Simulation summary

- In2Al10P4Bi3As5 (#1): DFT-HSE06 (remark: doubtful: it includes the strain energy of another functional's geometry) mixing energy relative to InAl5P2Bi4 and InAl5P2As4 in the Cm structure 12.49 meV per atom